r2SCAN+rVV10 gives Re(0001) on Ta2C(0001) (anti-CdI2 structure) a work of separation of 5.76 J/m², a work of adhesion (at most twice the metal's surface energy) of 5.76 J/m², a contact angle of 37.3 degrees and a spacing of 2.37 Å.
r2SCAN+rVV10 predicts that the Pt(111)–CdF2(110) (fluorite structure) interface (remark: this method failed a lab check: a work of adhesion's change between two substrates) has a work of separation of 0.980 J/m², a work of adhesion (at most twice the metal's surface energy) of 0.985 J/m² and a contact angle of 122 degrees.
r2SCAN+rVV10 gives an YSi(001)/Sr2ZnN2(110) stack (remark: this method failed a lab check: work of separation) a work of separation of 1.23 J/m².
r2SCAN+rVV10 gives I41/amd Mg2NF(101) on P63mc ZnO(10-10) a work of separation of 1.77 J/m², a shortest distance across of 1.94 Å and an interface dipole of -2.01 eV.
r2SCAN+rVV10 gives an Ag(100)/Cu2HgSiTe4(110) stack, fit 3 (remark: this method failed a lab check: work of separation) a work of separation of 1.23 J/m².
r2SCAN+rVV10 gives a RuAl(111)/SrTa2O6(101) stack (remark: this method failed a lab check: work of separation) a work of separation of 1.28 J/m².
r2SCAN+rVV10 predicts that the Pb(111)–LaScO3(001) (orthorhombic perovskite structure) interface (remark: this method failed a lab check: a work of adhesion's change between two substrates) has a work of separation of 0.580 J/m², a work of adhesion (at most twice the metal's surface energy) of 0.581 J/m² and a contact angle of 75.6 degrees.
r2SCAN+rVV10 predicts that a WSi2(101)/AlSb(110) stack (remark: this method failed a lab check: work of separation) has a work of separation of 1.45 J/m².
r2SCAN+rVV10 gives an Al5C3N(0001)/SnO2(101) stack a work of separation of 1.74 J/m², a shortest distance across of 1.84 Å and an interface dipole of -1.53 eV.
r2SCAN+rVV10 gives a PtSn2(110)/CuAl2(211) stack a work of separation of 1.64 J/m², a shortest distance across of 2.53 Å and a contact potential of 0.161 eV.
r2SCAN+rVV10 predicts that a NdHg(110)/CaCd2As2(0001) stack (remark: this method failed a lab check: work of separation) has a work of separation of 1.49 J/m².
r2SCAN+rVV10 predicts that a BaCu2O2(112)/CaF2(111) stack has a work of separation of 0.917 J/m², a shortest distance across of 1.84 Å and an interface dipole of 0.967 eV.
r2SCAN+rVV10 predicts that an InSe(0001) [P6_3/mmc]/ScVO4(101) stack, fit 2 has a work of separation of 0.361 J/m², a shortest distance across of 2.96 Å and an interface dipole of -0.181 eV.
r2SCAN+rVV10 predicts that a Mg2NF(001)/InAs(110) stack has a work of separation of 0.520 J/m², a shortest distance across of 2.35 Å and an interface dipole of -0.943 eV.
r2SCAN+rVV10 predicts that a Na(100)/Co2FeGa(100) stack, fit 2 has a work of separation of 1.07 J/m², a shortest distance across of 2.89 Å and a contact potential of -1.59 eV.
r2SCAN+rVV10 gives a KDyS2(10-11)/Cu3AsS4(110) stack a work of separation of 0.560 J/m², a shortest distance across of 2.23 Å and an interface dipole of -1.29 eV.
r2SCAN+rVV10 gives a W2B(101)/AlSb(110) stack (remark: this method failed a lab check: work of separation) a work of separation of 2.74 J/m².
r2SCAN+rVV10 gives an Ag(110)/OsAl2(110) stack, fit 3 (remark: this method failed a lab check: work of separation) a work of separation of 2.33 J/m².
r2SCAN+rVV10 predicts that Cu(111) on W-ended WC(0001) (tungsten carbide structure) has a work of separation of 4.16 J/m², a work of adhesion (at most twice the metal's surface energy) of 3.71 J/m², a contact angle of 0 degrees and a spacing of 2.22 Å.
r2SCAN+rVV10 gives Cu(001) on HfGeO4(001) (scheelite structure) (remark: this method failed a lab check: a work of adhesion's change between two substrates) a work of separation of 1.08 J/m², a work of adhesion (at most twice the metal's surface energy) of 1.08 J/m² and a contact angle of 118 degrees.
r2SCAN+rVV10 predicts that a TiC(100)/SrZrN2(10-14) stack (remark: this method failed a lab check: work of separation) has a work of separation of 1.01 J/m².
r2SCAN+rVV10 predicts that a CuAlTe2(110)/Ge3N4(10-10) stack has a work of separation of 1.63 J/m², a shortest distance across of 1.78 Å and an interface dipole of -0.648 eV.
r2SCAN+rVV10 gives a BaTe2(112)/Ge(110) stack a work of separation of 1.04 J/m², a shortest distance across of 2.73 Å and an interface dipole of -1.32 eV.
r2SCAN+rVV10 predicts that a tetragonal MoO2(100)/hexagonal Co(10-10) stack has a work of separation of 1.85 J/m², a shortest distance across of 1.92 Å and a contact potential of 1.49 eV.